The 90-degree Shockley partial in AlP (#216) (Burgers vector 1/6⟨112⟩, line along ⟨110⟩, glide plane (111), core structure: glide set, with the single-period reconstruction, dipole array with cores 19 Å apart) was studied in r2SCAN meta-GGA (remark: this method missed its lab check; the cell has little or no gap, so it may not be converged), where its E$_{core}$ − E$_{core}$(lowest structure in r2SCAN), Al/P core average equals 0.044 eV/Å.